Simulation summary

Compound & Symmetry & Method & Remark & ΔEf [eV per atom] \\
\hline
ordered Sn0.5Ge0.5C3 & P3m1 & PBEsol & - & 1.24 \\
Zn2Ge2P3Sb & C2 & PBEsol+D3 & doubtful: it includes the strain energy of another functional's geometry & -0.06 \\